Computed values

When the band of the scissor of NH2 bonded to Si (one mode per cell) at the reacting site after the step N-H* + SiMe3Cl → N-SiMe2Cl* + CH4 on β-Si3N4(0001) with 6.0 NH2 and 6.0 NH per nm² (1.5 nm² cell) is calculated with HSE06-D3(BJ) (remark: not checked against measurements; the product may have lower forms), the infrared intensity (per cell, field normal to the surface) is 18 km/mol. When the band of the Ge-Si stretch of SiH3 bonded to Ge (mixed with the motion of the slab's own bonds; one mode per cell) at the reacting site after the step Si2H6(g) → SiH3* + SiH3* (at neighbouring atoms of two dimers in one row (bare Si and bare Ge)) on otherwise H-covered Si(001)-2×1 (2.4 nm² cell) is calculated with rev-vdW-DF2 (remark: not checked against measurements; the product may have lower forms; less sure, as it couples to atoms that were held), the infrared intensity (per cell, field normal to the surface) is 0.0 km/mol. When the band of the Si-O stretch of OH bonded to Si (mixed with the bend of OH bonded to Si; motion of the slab's own bonds; the higher in wavenumber of 2 such; one mode per cell) at the reacting site after the step O-H* + HfCl4 → O-HfCl3* + HCl on amorphous SiO2 with 4.1 OH per nm² (1.5 nm² cell) is calculated with r2SCAN+rVV10 (remark: not checked against measurements; one small patch, and a learned potential made the glass; the product may have lower forms), the infrared intensity (per cell, field normal to the surface) is 0.3 km/mol. When the band of the bend of CH bonded to three C (the lower in wavenumber of 2 such; 8 modes per cell) on diamond(100)-(2×1), with one H on each dimer atom (cell covering 1.0 square nanometres) is calculated with PBEsol (remark: not checked against measurements; less sure, as it couples to atoms that were held; rough, from few k-points), the infrared intensity (per cell, summed over both in-plane directions) is 0.2 km/mol. We ran r2SCAN+rVV10 on the band of the bend of OH bonded to two Al (the 3rd highest in wavenumber of 4 such; 2 modes per cell) at the reacting site before the step O-H* + O-MoF5* → (O)2MoF4* + HF (earlier: MoF6 binds at O-H and loses F as HF) on hydroxylated α-Al2O3(0001), with 15.3 bridging OH per nm² (1.4 nm² cell) (remark: not checked against measurements; less sure, as it couples to atoms that were held) and found that its infrared intensity (per cell, field normal to the surface) is 21 km/mol. We ran rev-vdW-DF2 on the band of the torsion of OH bonded to Hf (mixed with the bend of OH bonded to two Hf; the higher in wavenumber of 2 such; one mode per cell) on amorphous HfO$_{2}$ with a surface OH density of 6.7 nm⁻² (cell covering 1.2 square nanometres) (remark: not checked against measurements; one small patch, and a learned potential made the glass) and found that its infrared intensity (per cell, field normal to the surface) is 47 km/mol.